Calculated properties

Task: estimate the revTPSS result for hexagonal ordered Mg0.625Hg0.375 in P6_3/mcm (strained +4.5% in shear between [1-100] and [11-20]) (remark: doubtful).
Answer: density of states within about 0.4 eV of the Fermi energy 0.316 states/eV per atom

Q: What does r2SCAN+rVV10 give for cubic Ni in Fm-3m (remark: doubtful: the average over energy may be far from the value at the Fermi level itself, and can even change the other way)?
A: The density of states within about 0.4 eV of the Fermi energy is 1.863 states/eV per atom.

Q: What does r2SCAN+rVV10 give for monoclinic MoCr3O8 in Pm?
A: The density of states within about 0.4 eV of the Fermi energy is 0.310 states/eV per atom, the spin polarization near the Fermi level is 70.51 % and the maximum atom-resolved spin moment is 2.171 μB.

Task: estimate the vdW-DF2 result for tetragonal MnHg3 in P4/mmm.
Answer: density of states within about 0.4 eV of the Fermi energy 0.518 states/eV per atom and maximum atom-resolved spin moment 4.240 μB

Q: What does DFT (r2SCAN) give for orthorhombic TaTi2IrO8 in Pmmm?
A: The density of states within about 0.4 eV of the Fermi energy is 0.230 states/eV per atom.

Q: What does DFT-PBEsol give for hexagonal YMn3V3Ge6 in P6mm (cell parameters taken from YMn3Nb3Ge6)?
A: The density of states within about 0.4 eV of the Fermi energy is 0.637 states/eV per atom, the spin polarization near the Fermi level is 2.80 % and the maximum atom-resolved spin moment is 2.224 μB.

Q: What does DFT-PBEsol give for hexagonal ordered Ba0.5Sr0.5Au5 in P6/mmm (under uniaxial strain of +1.6% in the [0001] direction)?
A: The density of states within about 0.4 eV of the Fermi energy is 0.349 states/eV per atom.

Task: estimate the DFT-PBEsol result for Pd4GeSi in P-6 (-1.5% biaxial strain in the (0001) plane).
Answer: density of states within about 0.4 eV of the Fermi energy 0.215 states/eV per atom, strain-induced change in total energy 2.708 meV atom⁻¹ and avg. in-plane stress (+ = tension) -2.028 GPa

Q: What does rSCAN give for Pt4GeSi3 in Pmc21 (+2% uniaxial strain along [010]) (remark: doubtful: the average over energy may be far from the value at the Fermi level itself, and can even change the other way)?
A: The density of states within about 0.4 eV of the Fermi energy is 0.246 states/eV per atom.

Task: estimate the rev-vdW-DF2 result for orthorhombic InAu3O2 in Pmma (+2.25% axial strain along [001] at fixed cross-section).
Answer: density of states within about 0.4 eV of the Fermi energy 0.187 states/eV per atom

Q: What does DFT (LDA) give for orthorhombic NbW3Te8 in Pmm2?
A: The density of states within about 0.4 eV of the Fermi energy is 0.380 states/eV per atom.

Task: estimate the LAK result for monoclinic ordered W0.75Mo0.25S0.5Te1.5 in Pm.
Answer: density of states within about 0.4 eV of the Fermi energy 0.222 states/eV per atom